DFT results

AuP (Imma), at 300 K by r²SCAN -> ω at 50% κ_ph accumulation 38 cm-1, ω at 90% κ_ph accumulation 181 cm-1